DFT results

the Ag-Zn-In compound Ag$_{6}$ZnIn (P4/mmm) was studied in DFT (PBEsol) (remark: doubtful: the k-mesh, or the interpolation on it, may be too coarse), where its near-Fermi-level density of states (DOS, window half-width ≈ 0.2 eV) equals 0.302 states/eV per atom.

Within DFT (PBEsol), CuSbF4 (Cmmm) (at 8 GPa) is found to have a lattice constant b of 6.686 Å, a c of 3.706 Å, a ρ of 5.412 g/cm^3 and an average nearest-neighbor distance ⟨d$_{NN}$⟩ of 2.029 Å.